DFT results

crystal  space group  case  functional  result
Sc4Pt3Sn  P4/mmm  -  RPBE  adsorption energy of atomic nitrogen at the GGA-RPBE level -1.01 eV
hafnium molybdenum cobalt silicide HfMoCo₂Si₂  P2₁/m, No. 11  (112)-oriented surface  RPBE  adsorption energy of atomic nitrogen at the GGA-RPBE level -1.46 eV
(001) Y₁₂RuGe₈Si₃ surface  Amm2, No. 38  -  RPBE  adsorption energy of atomic nitrogen at the GGA-RPBE level -0.90 eV
(011̄2) Y₂TeSe surface  R3m, No. 160  -  RPBE  adsorption energy of atomic nitrogen at the GGA-RPBE level -1.10 eV
(110) full-Heusler Co₂CrGe surface  -  slab: large  RPBE  adsorption energy of atomic nitrogen at the GGA-RPBE level -1.33 eV; adsorption energy of atomic oxygen at the GGA-RPBE level -0.88 eV; nitrogen adsorption energy minus oxygen adsorption energy calculated with the RPBE functional -0.45 eV
(111) SrThCu₂Ge₂N₂ surface  P4mm, No. 99  -  RPBE  adsorption energy of atomic nitrogen at the GGA-RPBE level 0.33 eV
hafnium titanium carbide Hf₅TiC₆  P3̄m1, No. 164  (011̄4)-oriented surface  RPBE  adsorption energy of atomic nitrogen at the GGA-RPBE level -0.18 eV
uranium hafnium carbide UHf₃C₄  Cmmm, No. 65  (100)-oriented surface  RPBE  adsorption energy of atomic nitrogen at the GGA-RPBE level -0.85 eV
neodymium nickel silicide NdNi₄Si  Cmmm, No. 65  (110)-oriented surface  RPBE  adsorption energy of atomic nitrogen at the GGA-RPBE level -0.75 eV
titanium tungsten molybdenum carbide Ti₂WMoC₄  P6₃mc, No. 186  (101̄0)-oriented surface  RPBE  adsorption energy of atomic nitrogen at the GGA-RPBE level -0.71 eV
MgNiIrIn intermetallic  F4̄3m, No. 216  (110)-oriented surface  RPBE  adsorption energy of atomic nitrogen at the GGA-RPBE level -0.18 eV; adsorption energy of atomic oxygen at the GGA-RPBE level 0.13 eV; nitrogen adsorption energy minus oxygen adsorption energy calculated with the RPBE functional -0.31 eV
MnCo2Rh6  P-31m  (0001) surface, slab: large  RPBE  adsorption energy of atomic nitrogen at the GGA-RPBE level -0.10 eV; adsorption energy of atomic oxygen at the GGA-RPBE level 0.65 eV; nitrogen adsorption energy minus oxygen adsorption energy calculated with the RPBE functional -0.75 eV